* Ge(100) (bare, buckled dimers, p(2×2)) vs. SiO2 (amorphous, 4.1 OH nm⁻²), initial uptake of Ge2H6 with no inhibitor, gas-phase precursor at a pressure of 10 Pa: transition-state theory on rev-vdW-DF2//r2SCAN+rVV10 (no better than guessing on published processes) (remark: this method missed its lab check on sticking probabilities; first steps on ideal surfaces, not a film's selectivity; one patch of a glass that a learned potential made; the limits are for a further step that takes 1 s or no time; the slab has a lower form; this approach missed its lab check on selectivity; uptake on bare Ge may be too low) lower limit of the log10 uptake rate ratio (bare Ge/SiO2) at 400 °C 6.9, lower limit of the log10 uptake rate ratio (bare Ge/SiO2) at 500 °C 4.5, lower limit of the log10 uptake rate ratio (bare Ge/SiO2) at 600 °C 2.7, log10 uptake rate ratio (bare Ge/SiO2, 400 °C, upper bound) 10.3, log10 uptake rate ratio (bare Ge/SiO2, 500 °C, upper bound) 9.3, log10 uptake rate ratio (bare Ge/SiO2, 600 °C, upper bound) 8.5